r2SCAN meta-GGA run on Cd9 In1 Sb2 (No. 164) finished: lowest ω_opt(Γ) (< 0 if imaginary) = -35.11 1/cm
DFT (PBEsol) run on In1 Lu7 O12 (No. 6), constrained to the Sc₇InO₁₂ lattice finished: lowest ω_opt(Γ) (< 0 if imaginary) = 69.89 1/cm, average high-frequency dielectric constant = 5.235, zero-frequency electronic refractive index (directional average) = 2.288
HSE06 hybrid DFT run on CuSnBi (P63mc), at 1 GPa (remark: doubtful: it relaxed to a cell whose proportions differ from the given one's by over 8%) finished: lowest ω_opt(Γ) (< 0 if imaginary) = 36.80 1/cm
r2SCAN meta-GGA run on ordered KMgP₀.₅Sb₀.₅ (No. 99) finished: lowest ω_opt(Γ) (< 0 if imaginary) = 87.13 1/cm, lattice thermal conductivity at 300 K, averaged over x, y and z = 2.861 W m⁻¹ K⁻¹, lattice thermal conductivity perpendicular to the c axis at 300 K = 3.610 W m⁻¹ K⁻¹, κL along the c axis at 300 K = 1.361 W m⁻¹ K⁻¹, average lattice thermal conductivity of the isotopically pure crystal at 300 K = 2.897 W m⁻¹ K⁻¹
DFT (PBEsol) run on Ir1 Pt3 Rh4 (No. 166), P = 1.5 GPa finished: lowest ω_opt(Γ) (< 0 if imaginary) = 106.6 1/cm
PET-MAD-S 1.6+D3(BJ) (machine-learned potential) run on Pd1 Pt1 S8 Sn2 (No. 2), +2.4% equibiaxial strain in (100) finished: lowest ω_opt(Γ) (< 0 if imaginary) = 78.72 1/cm
r2SCAN meta-GGA run on Fe1 Mn2 Ti3 (No. 123), +3% biaxial strain parallel to (001), zero out-of-plane strain (remark: doubtful) finished: lowest ω_opt(Γ) (< 0 if imaginary) = 93.18 1/cm
PET-OMat-S (machine-learned potential) run on As1 Ba1 Mo1 O6 (No. 149) finished: lowest ω_opt(Γ) (< 0 if imaginary) = 92.12 1/cm
r2SCAN meta-GGA run on Ac1 Lu1 Na2 Te4 (No. 10) finished: lowest ω_opt(Γ) (< 0 if imaginary) = 41.62 1/cm
SevenNet-l3i5 (machine-learned potential) run on Lu1 Na1 O6 P2 (No. 146) (remark: doubtful: it relaxed to a cell whose proportions differ from the given one's by over 8%) finished: lowest ω_opt(Γ) (< 0 if imaginary) = 90.56 1/cm
EAM (force field) run on Al1 Cu2 Pt1 (No. 119), constrained to the PtNi₂Al lattice finished: lowest ω_opt(Γ) (< 0 if imaginary) = 128.8 1/cm
r2SCAN meta-GGA run on Se4 Tl3 V1 (No. 217), +4.5% equibiaxial strain in (111) finished: lowest ω_opt(Γ) (< 0 if imaginary) = 25.86 1/cm, average high-frequency dielectric constant = 7.778, zero-frequency electronic refractive index (directional average) = 2.789
PET-OMAD-S (machine-learned potential) run on TaW2N3 (P31m) finished: lowest ω_opt(Γ) (< 0 if imaginary) = 34.37 1/cm
PET-OMAD-S (machine-learned potential) run on Ga1 N1 Zr2 (No. 194) finished: lowest ω_opt(Γ) (< 0 if imaginary) = 70.63 1/cm
DFT-LDA run on C1 Ge4 Si1 (No. 156), uniaxial [1-100] strain of +2.25% finished: lowest ω_opt(Γ) (< 0 if imaginary) = 67.74 1/cm
r2SCAN meta-GGA run on Mg1 N1 Zr3 (No. 47) finished: lowest ω_opt(Γ) (< 0 if imaginary) = 133.7 1/cm